{"formula": "glassy LaAlO₃", "case": "reaction Al-O + CH3OH → Al-OCH3 + H-O of one molecule with one Al-O bond, at one 1.72 Å bond picked for a low transition state, with the attacked Al bonded to 4 O, and the leaving O to 1 Al and 2 La at angles of 103° and 143° to the bond, before the molecule comes", "xc": "r2SCAN+rVV10", "remark": "a learned potential made the glass", "atoms-in-molecules (AIM) charge on the Al undergoing attack [e]": 2.46, "partial charge (Bader) on the leaving O [e]": -1.48}